DFT results

We ran GGA-PBE on trigonal YAl₄BN₆ [No. 156] (external pressure of 6 GPa) and found that its (V − V0)/V0 is -3.198 %.
We ran GGA-PBE on Si5C3Ge2 [I-4m2] (at 6 GPa) and found that its (V − V0)/V0 is -4.113 %.
We ran GGA-PBE on trigonal Au₂NaClBr₂ [No. 156] (external pressure of 1 GPa) and found that its (V − V0)/V0 is -3.200 %.
When tetragonal LaBiAl₂O₆ [No. 132] (external pressure of 4 GPa) is calculated with GGA-PBEsol, the (V − V0)/V0 is -1.921 %.
When tetragonal Ni₂PtCuAl₂ [No. 115] (external pressure of 5 GPa) is calculated with GGA-PBEsol, the (V − V0)/V0 is -3.401 %.
When tetragonal Nb₂Se₅ [No. 139] (external pressure of 2 GPa) is calculated with GGA-PBE, the (V − V0)/V0 is -4.898 %.
We ran PBE+D3(BJ) on tetragonal Pd₃Bi₂AlCl₂ [No. 119] (external pressure of 1 GPa) and found that its (V − V0)/V0 is -2.207 %.
When hexagonal Pd₂RuNiGe₂ [No. 187] (external pressure of 2.5 GPa) is calculated with GGA-PBEsol, the (V − V0)/V0 is -1.204 %.
When trigonal Hf₃Nb₃C₄ [No. 156] (external pressure of 16 GPa) is calculated with r²SCAN, the (V − V0)/V0 is -7.173 %.
When Hg2PbP2 [P-4m2] (at 3 GPa) is calculated with GGA-PBE, the (V − V0)/V0 is -4.750 %.
When tetragonal NaScHf₂O₆ [No. 121] (external pressure of 8 GPa) is calculated with GGA-PBE, the (V − V0)/V0 is -4.282 %.
We ran GGA-PBEsol on LaNbSe4 [P-4m2] (at 1.5 GPa) and found that its (V − V0)/V0 is -1.947 %.
We ran r²SCAN on hexagonal SrZrSe₃ (strontium zirconium selenide) [No. 194] (external pressure of 1.5 GPa) and found that its (V − V0)/V0 is -3.334 %.
When LiZn3B [P6/mmm] (at 6 GPa) is calculated with GGA-PBE, the (V − V0)/V0 is -7.363 %.
When tetragonal InPS₄ [No. 82] (external pressure of 2 GPa) is calculated with GGA-PBE, the (V − V0)/V0 is -8.939 %.
We ran r²SCAN on Ni2Ge [P63/mmc] (at 15 GPa) and found that its (V − V0)/V0 is -6.317 %.